DFT results

compound; symmetry; system; theory; result
cadmium magnesium gallium oxide (CdMgGa₄O₈); F4̄3m; (001) in-plane biaxial strain of -1%; DFT-PBEsol; electron effective mass m* 0.24 m0
NbZr2CN2; Immm; -; PET-OMat-S (machine-learned potential); bulk elastic modulus 249 GPa